Calculated properties

r2SCAN gives Ca5CuGa4 (space group P4/mmm, no. 123) a Fermi-level density of states of 0.47 per eV per atom.
r2SCAN gives Dy2Ni12As7 (space group P-6, no. 174) a Fermi-level density of states of 0.51 per eV per atom.
r2SCAN predicts that Hf4C3As (space group P6_3/mmc, no. 194) has a Fermi-level density of states of 0.20 per eV per atom.
r2SCAN gives TiCrGaC (space group P6_3mc, no. 186) a Fermi-level density of states of 0.35 per eV per atom.
r2SCAN predicts that Hf2Nb4C3S3 (space group C2/c, no. 15) has a Fermi-level density of states of 0.29 per eV per atom.
r2SCAN predicts that Pd2SnS3 (space group P-3m1, no. 164) has a Fermi-level density of states of 0.45 per eV per atom.
r2SCAN predicts that Ca4Au3Ge (space group I4/mmm) has a Fermi-level density of states of 0.43 per eV per atom.
r2SCAN gives NiPd9Pt2 (space group P4/mmm, no. 123) a Fermi-level density of states of 1.25 per eV per atom.
r2SCAN predicts that Sr2Pd4InGe3 (space group P-4m2, no. 115) has a Fermi-level density of states of 0.51 per eV per atom.
r2SCAN predicts that CrPd3Pt12 (space group P4/mmm) has a Fermi-level density of states of 1.66 per eV per atom.
r2SCAN predicts that La5NiAg4 (space group P4/mmm, no. 123) has a Fermi-level density of states of 0.87 per eV per atom.
r2SCAN predicts that Sc6CrRh5 (space group Immm, no. 71) has a Fermi-level density of states of 0.26 per eV per atom.
r2SCAN gives LuPt2B (space group P6_222, no. 180) a Fermi-level density of states of 0.19 per eV per atom.
r²SCAN+rVV10 predicts that La4SbSe2S (space group Imma, no. 74) has a Fermi-level density of states of 0.51 per eV per atom.
r2SCAN gives SrPt4In6 (space group I-42m, no. 121) a Fermi-level density of states of 0.44 per eV per atom.
r2SCAN predicts that Sc2ZnC (space group P6_3/mmc, no. 194) has a Fermi-level density of states of 0.34 per eV per atom.
r2SCAN predicts that Y2Co2Cu (space group Immm) has a Fermi-level density of states of 0.52 per eV per atom.
r2SCAN gives Ta6W2Mo (space group C2/m) a Fermi-level density of states of 0.84 per eV per atom.
r²SCAN+U predicts that Ba3Mn2WO9 (space group P-3m1) has a Fermi-level density of states of 0.025 per eV per atom.
r2SCAN gives Sc4Rh2PtZn (space group R-3m) a Fermi-level density of states of 0.46 per eV per atom.
r2SCAN predicts that AcNpPO2 (space group Cmcm, no. 63) has a Fermi-level density of states of 0.007 per eV per atom.
r²SCAN+rVV10 gives As5Se8 (space group F-43m, no. 216) a Fermi-level density of states of 0.28 per eV per atom.
r2SCAN gives CaMg2Ga6 (space group P6/mmm, no. 191) a Fermi-level density of states of 0.34 per eV per atom.
r2SCAN gives K2LiPt2O6 (space group C2/m, no. 12) a Fermi-level density of states of 0.48 per eV per atom.